DFT results

1. Li2ZnPtTi2O8 (space group P212121): r2SCAN meta-GGA energy of formation -2.3 eV/atom
2. MoB4 (space group R-3m), (10-17) surface: DFT-LDA work function 5.1 eV
3. ZrCu$_2$Si$_2$ (space group I4/mmm): r2SCAN meta-GGA shear modulus 77 GPa, Young's modulus 199 GPa
4. LaAgTi$_2$O$_6$ (space group R32): r2SCAN meta-GGA energy of formation -3.0 eV/atom
5. Mn7Ni8Al5 (space group P4/mmm): r2SCAN meta-GGA net moment 0.7 μB/atom
6. LiFeVO4 (space group Cmcm): r2SCAN+U bulk modulus 104 GPa
7. Y$_3$InSe$_5$ (space group P2$_1$/m): r2SCAN+rVV10 density 5.09 g/cm³, energy above competing phases 88 meV/atom, cohesive energy 5.05 eV/atom
8. Cs5Ti4O6F9 (space group P63/mmc): HSE06 hybrid DFT computed least direct gap 4.45 eV, computed band gap with spin-orbit coupling 4.35 eV, density 4.83 g/cm³, energy above competing phases 87 meV/atom
9. strontium thiogallate (SrGa$_2$S$_4$) (space group Fddd): HSEsol computed band gap 3.9 eV; vs measured: band gap 4.4 eV (orthorhombic)
10. BaTaN$_2$ (space group P4/nmm): r2SCAN+rVV10 energy of formation -1.2 eV/atom
11. KGaTe$_2$ (space group I4/mcm): HSE06 hybrid DFT computed least direct gap 1.64 eV, computed band gap with spin-orbit coupling 1.20 eV
12. MnNi6Ge6 (space group P6/mmm): r2SCAN meta-GGA largest atomic moment 3.79 μB, magnetisation 0.00 T, size of the spin polarisation at Fermi level 0.00 %, lead of parallel spins over the best other order -69 meV per magnetic atom
13. Ta3InC2S2 (space group P63/mmc): r2SCAN meta-GGA density 9.92 g/cm³, cohesive energy 6.76 eV/atom, states at Fermi level 0.277 per eV per atom
14. CdZn$_2$Be$_2$S$_5$ (space group C2): r2SCAN+rVV10 volume 18 Å³/atom
15. Nb2In5 (space group P4/mbm): r2SCAN meta-GGA bulk modulus 100 GPa
16. zirconium monotelluride (ZrTe) (space group P$\bar{6}$m2): r2SCAN+rVV10 energy of formation -1.1 eV/atom